Computed values

amorphous InGaZnO4 of low density (4.75 g/cm³), Ga atom (bonded to 4 O; 2.75 Å from the defect) at an O vacancy (charge +2; the missing O was bonded to 1 In, 1 Ga and 1 Zn; nearest metals In at 2.3 Å, Zn at 2.4 Å, Ga at 2.7 Å, Zn at 2.9 Å and Zn at 3.5 Å)
functional: HSE06 on r²SCAN geometries
remark: such values missed their lab check; a learned potential made the glass; includes a lasting rearrangement of the glass
quadrupole coupling C_Q of ⁷¹Ga: 22.5 MHz